Calculated properties

With ωB97M-V/SMD//B3LYP-D4, we obtain for hydrolytic cleavage of the germanium–tin bond of the GeSn model compound GeH₃-SnH₃ by H2O in an aqueous medium (3 further explicit waters, in pure water, direct path with no adduct) (remark: this method missed its lab check) an E_elec(RC) rel. to isolated reactants of -20.0 kJ mol⁻¹, an electronic energy of intermediate IM (target bond cleaved, entering group bonded to the central atom) measured from the separated-reactant limit of 91.0 kJ mol⁻¹, an electronic energy of TS2 (H transfer) relative to the separated reactants of 119.4 kJ mol⁻¹ and a relative electronic energy of the product complex (separated reactants set to zero) of 12.8 kJ mol⁻¹.
Calculations on the cleavage of the In–O bond by NH₃ in water for the In(OH)₂(H₂O)-OIn(OH)₂(H₂O) cluster model of In₂O₃ (3 further explicit waters, etchant at 1 mol/L, a path on which the metal first binds the new group) with ωB97M-V/SMD//B3LYP-D4 (remark: this method missed its lab check; includes the metal's uptake of water; the metal may hold too few waters; forms with a further bridge, which can be much lower, were left out) yield an E_elec(RC) rel. to isolated reactants of -115.0 kJ mol⁻¹, an electronic energy of TS1 (In–N bond formation) relative to the isolated reactants of -89.0 kJ mol⁻¹, an electronic energy, with respect to the isolated reactants, of the intermediate with the bond unbroken and a new group other than H2O bound to the metal centre of -145.7 kJ mol⁻¹, an electronic energy of TS2 (In-O bond cleavage) relative to the separated reactants of -106.4 kJ mol⁻¹ and a relative electronic energy of the product complex (separated reactants set to zero) of -110.5 kJ mol⁻¹.